Simulation summary

According to r2SCAN+rVV10, the (110) surface of non-polar orthorhombic (Pbcn) ZrO2 (with water at a chemical potential of -1.0 eV from a free molecule's energy at 0 K, lowest termination found) (remark: not checked against measurements; the Pbcn crystal isn't quite a minimum) has a water coverage of 5.1 H2O per nm².
At the r2SCAN+rVV10 level, the o-Hf0.5Zr0.5O2(001) surface (polar Pca21 phase) (polar axis c, with water at a chemical potential of -1.5 eV from a free molecule's energy at 0 K, lowest termination found, mean of both sides, with H⁺ taken off on the polarization's positive face and H⁺ added on its negative one) (remark: not checked against measurements) shows a water coverage of 7.6 H2O per nm².